{"compound": "a-Al2O3 (7.2 OH/nm²)", "system": "inhibitor layer of trimethoxy(phenyl)silane (bound by SiPh(OMe)3 + H* → SiC8H11O2* + CH4O), slab cell with a surface area of 1.11 nm²", "method": "rev-vdW-DF2//r²SCAN+rVV10", "remark": "r2SCAN+rVV10 missed its lab check on layers' densities and losses; one patch of a glass that a learned potential made; sensitive to the site; the full layer is bonded otherwise than a lone molecule; the slab has a lower form", "maximum coverage before sites run out or added molecules gain over 1.2 eV less than the first [molecules per nm²]": 2.7}
{"compound": "a-HfO2 (6.7 OH/nm²)", "system": "inhibitor layer of acetic acid (bound by AcOH + OH* → C2H3O2* + H2O), slab cell with a surface area of 1.19 nm²", "method": "HSE06-D3(BJ)//r²SCAN+rVV10", "remark": "r2SCAN+rVV10 missed its lab check on layers' densities and losses; one patch of a glass that a learned potential made", "maximum coverage before sites run out or added molecules gain over 1.0 eV less than the first [molecules per nm²]": 6.7}
{"compound": "amorphous Si3N4 with 4.3 NH2 and 4.3 NH per 100 Å² of surface", "system": "inhibitor layer of chlorotrimethylsilane (bound by SiMe3Cl + H* → SiC3H9* + HCl), slab cell with a surface area of 1.16 nm²", "method": "r²SCAN+rVV10", "remark": "this method missed its lab check on layers' densities and losses; one patch of a glass that a learned potential made; the full layer is unfavourable at 200 °C and 100 Pa; the slab has a lower form; this layer may not form", "maximum coverage before sites run out or added molecules gain over 0.5 eV less than the first [molecules per nm²]": 2.6}
{"compound": "methylated a-SiO2 representing SiOCH, with surface densities of 2.8 nm⁻² for Si-CH3 and 1.4 nm⁻² for OH", "system": "inhibitor layer of butylphosphonic acid (bound by BuPO3H2 + OH* → PC4H10O3* + H2O), slab cell with a surface area of 1.45 nm²", "method": "ωB97M-V//r²SCAN+rVV10", "remark": "r2SCAN+rVV10 missed its lab check on layers' densities and losses; another form might fill its gaps; one patch of a glass that a learned potential made; the slab may have a lower form", "maximum coverage before sites run out or added molecules gain over 0.6 eV less than the first [molecules per nm²]": 0.7}
{"compound": "bare (0001) face of ruthenium", "system": "inhibitor layer of hexamethyldisilazane (bound by SiMe3(NHSiMe3) → Si2C6H18N* + ½ H2), slab cell with a surface area of 1.57 nm²", "method": "r²SCAN+rVV10", "remark": "this method missed its lab check on layers' densities and losses", "maximum coverage before sites run out or added molecules gain over 0.9 eV less than the first [molecules per nm²]": 1.9}
{"compound": "bare (111) face of copper", "system": "inhibitor layer of methanesulfonic acid (bound by MeSO3H → CH3SO3* + ½ H2), slab cell with a surface area of 1.48 nm²", "method": "r²SCAN+rVV10", "remark": "this method missed its lab check on layers' densities and losses", "maximum coverage before sites run out or added molecules gain over 0.8 eV less than the first [molecules per nm²]": 5.4}
{"compound": "bare W(110)", "system": "inhibitor layer of isopropanol (bound by iPrOH → C3H7O* + ½ H2), 1.48 nm² cell", "method": "r²SCAN+rVV10", "remark": "this method missed its lab check on layers' densities and losses", "maximum coverage before sites run out or added molecules gain over 1.3 eV less than the first [molecules per nm²]": 4.0}
{"compound": "bare (110) face of molybdenum", "system": "inhibitor layer of phenylphosphonic acid (bound by PhPO3H2 → PC6H6O3* + ½ H2), slab cell with a surface area of 1.54 nm²", "method": "optB88-vdW//r²SCAN+rVV10", "remark": "r2SCAN+rVV10 missed its lab check on layers' densities and losses", "maximum coverage before sites run out or added molecules gain over 2.0 eV less than the first [molecules per nm²]": 2.0}